DFT results

compound; case; theory; remark; result
O_Al in Al3Sc(111) (Al/Sc-terminated, site depth 2.5 Å); optimized geometry has O off its nominal site; rev-vdW-DF2; metastable, as the impurity lies lower away from the site; "vertical offset of O above the highest atoms of the clean substrate -1.48 Å; off-site relaxation distance of oxygen 1.67 Å; nearest O–Al separation 1.91 Å; nearest O–Sc separation 2.11 Å; Bader charge on O -1.63 e; maximum displacement of the host atoms 0.75 Å"
O in place of one Ir atom 3.8 Å below the Ir(100) surface; O relaxes off the site; rev-vdW-DF2; the real surface reconstructs, unlike this one; "vertical offset of O above the highest atoms of the clean substrate -3.16 Å; off-site relaxation distance of oxygen 1.05 Å; nearest O–Ir separation 2.03 Å; Bader charge on O -0.76 e; maximum displacement of the host atoms 0.09 Å"
subsurface oxygen occupying an interstitial position in Si-terminated C54-type TiSi2(111); axes a < b < c, 1.5 O atoms/nm², most stable site 2.15 to 4.3 Å deep; rev-vdW-DF2; the clean surface is partly reconstructed; "vertical offset of O above the highest atoms of the clean substrate -3.36 Å; nearest O–Si separation 1.80 Å; nearest O–Ti separation 2.02 Å; Bader charge on O -1.59 e"
atomic O on the Si-terminated Mo3Si(110) surface; 1.5 O atoms/nm², most stable site; rev-vdW-DF2; -; "vertical offset of O above the highest atoms of the clean substrate 0.91 Å; nearest O–Si separation 1.71 Å; nearest O–Mo separation 2.13 Å; Bader charge on O -1.32 e"